Simulation summary

With DFT (r2SCAN), we obtain for a Ga atom (bonded to 5 O; 3.79 Å from the defect) at interstitial H (charge -1; as a hydroxyl; nearest metals Ga at 2.6 Å, Ga at 2.6 Å, Ga at 2.8 Å, Ga at 2.8 Å and In at 3.0 Å) in amorphous In-Ga oxide (In:Ga = 1:5) (remark: such values missed their lab check; a learned potential made the glass; the structure isn't a minimum in HSE06; metals trap two of the electrons, and in HSE06 such forms are almost never as stable as charge +1; includes a lasting rearrangement of the glass) a ⁷¹Ga quadrupole coupling C_Q (eQV_zz/h) of 26.5 MHz and a quadrupole asymmetry parameter η of 0.68.
Calculations on the recoil ejection of HfF5 from the surface of fluorinated monoclinic HfO2(-111), with 18.3 F per nm² (kick along the outward normal to the group HfF5 as a whole with ligands that it shared with its neighbours, which has 3 Hf-O and 7 F-Hf bonds to the surface and whose Hf lies 1.78 Å below the highest atom, 1.31 nm² cell at 0 K, one trajectory after a recoil of 11.4 eV) with r2SCAN molecular dynamics (remark: may be off, as the trajectory didn't conserve energy well) yield a ΔE_pot(t = 312.92 fs) of 7.14 eV, a ΔE_pot(t = 399.1 fs) of 7.10 eV, a ΔE_pot(t = 477.1 fs) of 7.32 eV and a ΔE_pot(t = 558.1 fs) of 7.34 eV.
With HSE06 on r2SCAN geometries, we obtain for the P6₃mc phase of InN with 2.78% of its nitrogen atoms replaced by tellurium (8.9×10²⁰ cm⁻³) (periodic charge-neutral doping, pristine r2SCAN lattice constants, SOC not included) (remark: this method missed its lab check) a calculated ΔEg on doping (host-like band edges) of -0.097 eV.
Calculations on the reaction Si2H6* → 2 SiH3* on Co/Si-terminated CoSi(100) precovered with 1.9 (EtCp) per nm² (surface cell area 1.56 nm²) with r2SCAN+rVV10//rev-vdW-DF2 (remark: the same calculation in rev-vdW-DF2 missed its lab check on clean surfaces' barriers; it may split as it lands; the barrier may be too high, as the path starts above the reactants' lowest state; a lower path, on which other bonds change too, may exist; the slab's lower magnetic state isn't used) yield a transition-state energy relative to the adsorbed reactant of 1.33 eV.
With RPBE, we obtain for a single Nb adatom on Os(0001) (remark: the same calculation in r2SCAN+rVV10 missed its lab check on barriers) an adatom migration barrier for hopping in the most favourable direction of 0.500 eV.
With transition-state theory on PBEsol with r2SCAN+rVV10's prefactor, we obtain for a Hf adatom on Cu(110) (remark: the same calculation in r2SCAN+rVV10 missed its lab check on barriers; the adatom is metastable, as it's lower once it enters or rearranges the surface; the adatom is partly embedded, or the surface buckles under it) a per-path rate constant for hopping in the direction with the second-lowest barrier at 25 °C of 4.5e-25 s⁻¹, a per-path rate constant for hopping in the direction with the second-lowest barrier at 100 °C of 1.1e-17 s⁻¹, a per-path rate constant for hopping in the direction with the second-lowest barrier at 250 °C of 2.8e-09 s⁻¹ and a per-path rate constant for hopping in the direction with the second-lowest barrier at 400 °C of 0.00013 s⁻¹.
With PBEsol ΔSCF on r2SCAN+rVV10 geometries, we obtain for an Al atom (bonded to 3 N, and to 3 O of the surface) of intact adsorbed Al(NMe2)3 on Al₂O₃(0001) (α phase, clean surface) (at a coverage of 0.73/nm²) (remark: its lab check passed, but had no case like this; partly dissociated, with a bond stretched by over 18%; its calibration, in a metal, may not carry over) an Al 2p3/2 binding energy (referenced to the vacuum level of the adsorbate-free surface, calibrated to one measured line) of 79.55 eV.
Calculations on indium on the zirconium site in monoclinic ZrO₂ (charge state +1, total spin 1, approximate point group C1) with DD-PBE0 on HSE06 geometries (remark: a lower, rearranged state exists) yield a summed spin population Σρ(In) of 0.00 electrons, a summed spin population Σρ(O) of 2.07 electrons and a summed spin population Σρ(Zr) of -0.07 electrons.
With RPBE, we obtain for a 2-atom Sb cluster on bare NiSi(010), in the setting Pnma, whose b is the shortest axis (lowest form found, including any reaction with the surface) (remark: the same calculation in r2SCAN+rVV10 missed its lab check; may include a change of the surface itself; it reacts with the surface, and a lower structure may well be missing; the thin slab distorts; the surface is metastable, as it has a lower form) a cluster binding energy per atom vs. separated adatoms on the surface (positive = bound) of 0.01 eV.
Calculations on the fragmentation of surface-bound Mo(NH)(PF₃)₂ into surface-bound Mo(NH)(PF₃) and PF₃ on the (001) face of beta-Mo₂N terminated by molybdenum and nitrogen with harmonic transition-state theory on rev-vdW-DF2 (remark: this method missed its lab check on barriers; only an estimate, as no saddle converged) yield a log10(kf/s⁻¹) at 200 °C of 8.4, a log10(kf/s⁻¹) at 300 °C of 9.2, a log10(kf/s⁻¹) at 400 °C of 9.7 and a base-10 logarithm of the per-site reverse rate constant in s⁻¹ at 300 °C and unit coverages of 8.6.
Calculations on a loss peak (mostly the O-H stretch of OH bonded to two Zn) in the infrared difference spectrum (after less before, reacting groups only, field normal to the surface, 20 cm-1 line width) of the step O-H* + Si(OEt)4 → O-Si(OEt)3* + EtOH on amorphous InGaZnO4 with 6.9 OH per nm² (1.2 nm² cell) with r2SCAN+rVV10 (remark: not checked against measurements; one small patch, and a learned potential made the glass; the product may have lower forms) yield a decrease in IR intensity per cell (single-line equivalent, matched by peak height) of 20 km/mol.
Calculations on cyclo[C(CH₃)N(CH₃)SiN(CH₃)]* → SiN(C(CH₃)(NCH₃))(CH₃)* on Co(0001) with r2SCAN+rVV10//rev-vdW-DF2 (remark: not checked against measurements) yield a ΔE of reaction with adsorbates at infinite separation of -0.28 eV.
With DFT (r2SCAN), we obtain for a Zn atom (bonded to 5 O; 2.16 Å from the defect) at an O vacancy holding two H (charge +2; as one H on metal and a hydroxyl; the missing O was bonded to 1 Ga and 3 Zn; nearest metals Zn at 1.7 Å, Zn at 2.0 Å, Zn at 2.9 Å, Ga at 3.0 Å and Zn at 3.1 Å) in amorphous Ga-Zn oxide (Ga:Zn = 1:2) (remark: such values missed their lab check; a learned potential made the glass; includes a lasting rearrangement of the glass) a ⁶⁷Zn quadrupolar coupling constant C_Q of 17.4 MHz and a quadrupole asymmetry parameter η of 0.38.
With PBEsol ΔSCF on r2SCAN geometries, we obtain for Si on Ge's site next to Si on Ge's site in alpha-quartz GeO2 (space group P3121) (charge 0, atom: O with 2 Si at 1.62 to 1.63 Å, 1.6 Å from the defect) (remark: such values missed their lab check) an O 1s core-level binding energy shift from the defect-free crystal of 0.28 eV.
With ωB97M-V/C-PCM//B3LYP-D4, we obtain for H₂O₂-induced Si–Ge bond oxidation with F⁻ participation in aqueous medium for a cluster mimicking SiGe (SiH(GeH₃)(OH)-GeH₃) (3 extra explicit H2O, preassociated etchant at 1 mol/L, multistep oxidation) (remark: this method missed its lab check) a relative Gibbs energy of the pre-reactive complex (25 °C, separated reactants as zero) of 13.4 kJ/mol, a ΔG at 25 °C from the separated reactants to the first transition state (Si–O bond formation with hydrogen transfer) of 48.0 kJ/mol, a relative Gibbs energy of the intermediate adduct (25 °C, separated reactants taken as zero) of 38.3 kJ/mol, a Gibbs free energy of TS2 relative to separated reactants (Ge–O formation, Si–Ge cleavage, O–O cleavage and 2 H transfers, 25 °C) of 59.8 kJ/mol and a G_rel of the product complex (25 °C, reference: infinitely separated reactants) of -434.1 kJ/mol.
Calculations on the reaction Al-O + HCl → Al-Cl + H-O of one molecule with one Al-O bond in Al₃O₃N in the amorphous state (one representative bond, length 1.76 Å, reacting Al center with 2 O and 2 N neighbors, departing O with 3 Al at 93° and 137° relative to the bond) with PBE0-D3(BJ) on r2SCAN+rVV10 geometries (remark: not checked against measurements; a learned potential made the glass; the search is unsure in glasses with a metal) yield an energy of the unreacted molecule adjacent to the bond vs. the isolated molecule and guest-free glass of 3.29 eV.
With harmonic transition-state theory on RPBE//rev-vdW-DF2, we obtain for the elementary step AlCl₃* → AlCl₂* + Cl* on Al₃Sc(111) (Al/Sc termination, I precoverage 5.2 nm⁻²) (surface cell area 1.16 nm²) (remark: the saddle has no imaginary mode on a rigid slab; the layer rearranges into a higher form than its reference, and a lower one may exist; may be too fast, as any rise to the separated fragments isn't counted) a log10(kf/s⁻¹) at 200 °C of 2.2, a log10(kf/s⁻¹) at 300 °C of 4.0 and a log10(kf/s⁻¹) at 400 °C of 5.3.
With DD-PBE0 on HSE06 geometries, we obtain for cadmium on the gallium site in β-Ga₂O₃ (charge 0, spin 1/2, on the Ga site with 6 O at a mean 2.00 Å, about C1 symmetry, nucleus: Ga with 4 O at 1.82 to 1.88 Å, 1.88 Å from the atom with the most spin) (remark: the isotropic part lacks core polarization) a Fermi contact term for ⁶⁹Ga of -61.5 MHz and a ⁶⁹Ga anisotropic hyperfine parameter b (A∥ = a + 2b) of 1.54 MHz.
Calculations on the reaction Ti(CH3)Cl3* + SiCl3* → Ti(CH3)Cl2* + SiCl4* on Si-terminated C49-TiSi2(021) (axes a < c < b) with harmonic transition-state theory on RPBE//rev-vdW-DF2 (remark: the surface itself rearranges; the path may rise further; only an estimate, as no saddle converged; further bonds break past the saddle) yield a base-10 logarithm of the per-site reverse rate constant in s⁻¹ at 300 °C and unit coverages of 11.8.
Calculations on an O atom (neighbours Zn at 1.93 Å (which has 4 O), In at 2.03 Å (4 O), Zn at 2.05 Å (5 O), Zn at 2.08 Å (4 O); 2.42 Å from the defect) at an O vacancy (charge +2; the missing O was bonded to 2 In and 2 Zn; nearest metals In at 2.4 Å, In at 2.7 Å, Zn at 2.7 Å, Zn at 2.7 Å and Zn at 2.7 Å) in amorphous In-Zn oxide (In:Zn = 1:1) with r2SCAN with a full core hole (remark: such values missed their lab check; a learned potential made the glass) yield an E_onset(with defect) − E_onset(without defect) for the same atom's O K-edge absorption of -0.38 eV and an O K-edge XAS centroid shift vs. the same atom in the defect-free structure of -0.32 eV.
With RPBE on r2SCAN+rVV10 geometries, we obtain for a tetragonal P4mm PbZr₀.₅Ti₀.₅O₃(001) slab between two Ir-terminated IrAl(001) contacts held at the same potential (16 cation planes thick, ending in (Zr,Ti)O2 below and PbO above, ordered alloy, CsCl-type IrAl strained to fit the film, abrupt single-domain model, polarized away from the top interface) (remark: not checked against measurements; the electrode is strained by up to 5.7%; carriers spilled into the film in r2SCAN+rVV10, so barriers and fields reflect a pinned band edge, not the interface) an internal electric field along the film normal (positive along the polarization) of -4.5 MV/cm.
Calculations on a polar Pca2_1 Hf₀.₅Zr₀.₅O₂(111) slab between the (0001) faces of two ruthenium electrodes shorted together (6 cation planes thick, ordered alloy, hcp Ru strained to fit the film, abrupt single-domain model, polarization counted from cubic fluorite, with Zn in place of all the outermost cations and 1 O removed for each outermost cation at its top interface, polarized away from the top interface) with LDA on r2SCAN+rVV10 geometries (remark: not checked against measurements) yield an internal electric field along the film normal (positive along the polarization) of -6.2 MV/cm.
Calculations on the gas-phase ligand exchange PtH(CH3)2Cp + BH3 → PtH2(CH3)Cp + BH2CH3 with PBE0-D3(BJ)//ωB97X-D3(BJ) (remark: not checked against measurements) yield an enthalpy change of the reaction at 298 K of -80.5 kJ/mol.
Calculations on a Ta atom (bonded to 2 O at 1.97 to 2.10 Å and 4 N at 2.00 to 2.16 Å; bonded to the added N; 0.6 Å outside the electrode's outer plane) at interstitial N (1.6 Å into the amorphous HfO2 from the electrode's outer plane) in a stack of TaN(001)/a-HfO₂/TaN(001) MIM structure with 4.8 added oxygen atoms per nm² with DFT (r2SCAN) (remark: one small model of the interface; the stack has a lower, rebuilt form; includes a wider rearrangement of the stack) yield a ground-state Bader charge of Ta of 2.61 e.